First-principles data

Formula, Case, Theory, Remark, Result
amorphous gallium zinc oxide (2:1 Ga:Zn) with one O replaced by Cl, "EF at the CBM, chemical potentials referenced to ½Cl2 and ½O2", HSE06, a learned potential made the glass; not checked against measurements, standard deviation over sites of the formation energy (charge +1) 0.55 eV
polar orthorhombic (Pca21) HfO2 with Tm on 6.25% of the cation sites and compensating vacancies on 1.56% of the O sites, "stress-free, one quasi-random Hf30Tm2O63 cell, uniform polarization reversal with the polar and spacer layers swapping roles", LDA, not checked against measurements, "energy of the reversed state relative to the start, with the dopants left in place 16.4 meV per formula unit; spontaneous polarization (half the charge switched along c) 51.9 μC/cm²"
aqueous cleavage of the Si-O bond of SiF2-O in the ring SiF2O(SiH2O) (a cluster model of strained SiO2) by F⁻, "plus 3 explicit H2O, etchant conc. 1 M, proceeding associatively", ωB97M-V/SMD//B3LYP-D4, "this method missed its lab check; rough, as its top isn't a saddle", "Gibbs energy barrier at 25 °C (largest rise from the reactants or any minimum reached first) 33.8 kJ/mol; log10 of the Eyring rate per bond in s⁻¹ (25 °C, 1 mol/L of etchant) 6.9; log10 of the second-order Eyring rate constant per bond in L mol⁻¹ s⁻¹ (25 °C, dilute limit) 6.9"
F on O's site in amorphous Ga-Zn oxide (Ga:Zn = 5:1), mean over sites, DD-PBE0 + transition-state theory with r2SCAN prefactors, a learned potential made the glass; not checked against measurements; a lower hop is often missed; one hop doesn't show how mobile it is, "log10 of the lowest-barrier hop's rate per second (charge +1, F moves to another place, at 100 °C) -4.4; log10 of the lowest-barrier hop's rate per second (charge +1, F moves to another place, at 250 °C) 0.7; log10 of the lowest-barrier hop's rate per second (charge +1, F moves to another place, at 400 °C) 3.5"
"Cl-covered Si0.5Ge0.5(100)(2×1) (two Cl per dimer, one on each atom)", "one impact of a neutral 25 eV Ne atom, normal incidence at 0 K, aimed 0.1 Å off the highest Si, the path missing an Cl 1.9 Å above the top by 0.64 Å and a top-level Si by 0.10 Å", r2SCAN molecular dynamics, "one trajectory, not a mean", "kinetic energy of the atoms that stay (at the run's end, after 514 fs) 4.91 eV; gain in potential energy (at the run's end, after 514 fs) 9.90 eV; energy carried off by the damping that stands for the surrounding solid (at the run's end, after 514 fs) 7.00 eV"
"amorphous mixed oxide of indium, gallium and zinc in the atomic proportions 3:1:2", "O atom (neighbours Ga at 1.82 Å (which has 4 O), Ga at 1.85 Å (4 O), In at 2.17 Å (5 O)), undefected host, quenched structure no. 5, broadening width 1 eV, energies corrected to reproduce the experimental peak in ZnO", LAK with a full core hole on r2SCAN geometries, such values missed their lab check; a learned potential made the glass, onset of the O K-edge absorption (where the cross-section reaches 0.25 Mb) 532.58 eV; centroid of the O K-edge absorption (over 528 to 548 eV) 538.58 eV; peak energy of the O K-edge absorption (1st of 2 peaks) 536.1 eV; peak energy of the O K-edge absorption (2nd of 2 peaks) 544.9 eV
"amorphous mixed oxide of indium, gallium and zinc in the atomic proportions 2:1:3", "In atom (bonded to 5 O; 2.79 Å from the defect) at interstitial H (charge -1; as a hydroxyl; nearest metals Ga at 2.3 Å, Zn at 2.6 Å, Ga at 2.6 Å, In at 2.8 Å and In at 2.8 Å)", HSE06 on r2SCAN geometries, "such values missed their lab check, which had only other elements; a learned potential made the glass; metals trap two of the electrons, and in HSE06 such forms are almost never as stable as charge +1; includes a lasting rearrangement of the glass", quadrupole coupling C_Q of ¹¹⁵In 220 MHz
Sn at the coincidence boundary between Cu (111) and W (110), "1 solute per 1.11 nm², 10:8 surface unit cell match, twist angle 5.3°, W strain -0.3% and -2.3%", r2SCAN, "this method missed its lab check; an idealized interface, with no sites tried inside the W; the conductor would break within itself first", Rice-Wang change in the work of separation per solute atom (negative if embrittling) (solute on the W fracture surface) -1.39 eV; change in the work of separation per area (solute on the W fracture surface) -0.20 J/m²